Calculated properties

Compound	Symmetry	Functional	Remark	Result
MgMn2F6	R-3	r2SCAN+U	-	effective density of states in the valence band at 300 K 2.2e+21 cm^-3; energy separation to the next valence band of the same spin 0.00 eV; absolute VBM↑–VBM↓ separation 2.87 eV
BaCdAs2O7	P-1	r²SCAN	-	per-atom electron population of the occupied As(4p) states 1.2; normalized first moment of the occupied As 4p projected density of states about the VBM -4.40 eV; per-atom electron population of the occupied O(2p) states 5.1; normalized first moment of the occupied O 2p projected density of states about the VBM -2.11 eV
Cu4HfTe4	I-42m	r2SCAN+rVV10 shifted to the HSE06 gap	-	n∞ 3.05; high-frequency dielectric constant 9.31; refractive index at 589 nm 3.56; long-wavelength refractive-index anisotropy 0.029; birefringence at a wavelength of 589 nm 0.024; direct absorption edge (α = 1 μm⁻¹) 2.27 eV
PbUO4	Pbcm	r²SCAN	-	energy separation between the two highest valence bands 0.56 eV
BaAg3Si	I4mm	r²SCAN	-	average Bader charge of Ba 1.30 e; average Bader charge of Ag -0.36 e; average Bader charge of Si -0.21 e
Al2CS	P-4m2	r²SCAN	-	effective mass of conduction electrons within the a–b plane 0.28 m₀; effective electron mass in the c direction 0.29 m₀
Sc2PdAl	P4/mmm	r²SCAN	-	imaginary part of the dielectric constant due to interband transitions at 3 eV 9.3; imaginary part of the dielectric constant due to interband transitions at 5 eV 11
LaYPd4Sn2	R-3m	r²SCAN	-	formation enthalpy -0.86 eV atom⁻¹
Bi2SnS4	C2/m	r2SCAN+rVV10	-	mean atomic volume 25.5 A^3/atom
WNi8	I4/mmm	r²SCAN	-	formation enthalpy -0.01 eV atom⁻¹
Rh2TiAl	Fm-3m	r²SCAN	elastically unstable	ρ_calc 8.31 g/cm³
MgSnGeCl6	P4_2nm	r2SCAN+rVV10	-	formation energy relative to the convex hull 83 meV per atom; cohesive energy per atom 3.30 eV atom⁻¹; ρ_calc 3.02 g/cm³; E_form (SOC) -1.383 eV atom⁻¹
Pb2HgO2Cl2	C2/m	r2SCAN+rVV10	-	hole DOS mass mdh 1.0 m₀; effective density of states in the valence band at 300 K 2.6e+19 cm^-3; energy separation between the two highest valence bands 0.79 eV
Sr2AgZn	P4/mmm	r²SCAN	-	minimum Sr–Zn interatomic distance 3.36 Å; minimum Sr–Ag interatomic distance 3.38 Å
CuAg5	C2/m	r²SCAN	-	Cu 3d projected DOS at the Fermi level (states/eV per Cu atom) 0.080; Ag 4d projected DOS at the Fermi level (states/eV per Ag atom) 0.038
YSc2Zn6	P6/mmm	r²SCAN	-	σ_abs/V for a small spherical nanoparticle in water at λ = 400–700 nm 25 μm²/μm³; σ_abs/V for a small spherical nanoparticle in water at λ = 700–1350 nm 6.4 μm²/μm³